DFT results

We ran r2SCAN on 10^18.5 cm⁻³ Li-doped Cu2O from growth at 1100 °C and anion share 0.3 and found that its EA − EV is 0.145 eV and its decimal logarithm of the compensation charge density in cm⁻³ is 17.31.